Computed values

The initial uptake of tricarbonyl(2,3-dimethylbutadiene)ruthenium with no inhibitor on bare C54-TiSi2(001) versus methylated amorphous SiO2 (a model of SiOCH), with 2.8 Si-CH3 and 1.4 OH per nm² (precursor at 10 Pa) was studied in transition-state theory on r2SCAN+rVV10 (no better than guessing on published processes) (remark: this method missed its lab check on sticking probabilities; first steps on ideal surfaces, not a film's selectivity; one patch of a glass that a learned potential made; the slab has a lower form; the slab may have a lower form; this approach missed its lab check on selectivity; uptake on SiOCH may be too low; uptake on TiSi2(001) may be too high), where its log10 of the uptake rate on TiSi2(001) over that on SiOCH (150 °C) equals 13.3.